r2SCAN+rVV10 run on RuCo2PtRh2Al6 [Pmm2] finished: enthalpy of formation = -0.87 eV per atom